compound	system	theory	remark	activation barrier from the adsorbed reactant [eV]	energy of the transition state relative to the gas-phase reactant [eV]
reaction Ni(CH2CHCH2)(Cp)* → Ni(CH2CHCH2)* + (Cp)* on Si-terminated NiSi2(111) precovered with 5.2 H per nm²	in-plane cell area 1.15 nm²	optB88-vdW//rev-vdW-DF2	the same calculation in rev-vdW-DF2 missed its lab check on clean surfaces' barriers; DFT didn't follow the whole path	0.50	-1.16
reaction AlH(CH3)2* → AlH(CH3)* + CH3* on Al/Rh-terminated RhAl(110) precovered with 3.0 PF3 per nm²	in-plane cell area 1.01 nm²	r2SCAN+rVV10//rev-vdW-DF2	the same calculation in rev-vdW-DF2 missed its lab check on clean surfaces' barriers; the layer rearranges into a higher form than its reference, and a lower one may exist	0.16	-2.36